DFT results

MoZrTiN3 (I4mm) by r2SCAN meta-GGA => density of states N(E) averaged over approximately EF ± 0.2 eV 0.454 states/eV per atom
ZrTa2C3 (I4/mmm) by DFT-LDA => density of states N(E) averaged over approximately EF ± 0.2 eV 0.297 states/eV per atom
A15 V3Ge (Pm-3n) by DFT (PBEsol) => density of states N(E) averaged over approximately EF ± 0.2 eV 1.468 states/eV per atom
VTaCO (P-6m2), on the lattice of VTaCN by RPBE => density of states N(E) averaged over approximately EF ± 0.2 eV 0.630 states/eV per atom, mean magnitude of the group velocity on the Fermi surface 3.237 10⁵ m/s, spin polarization near EF 12.00 %, highest spin moment of any atom 0.202 Bohr magnetons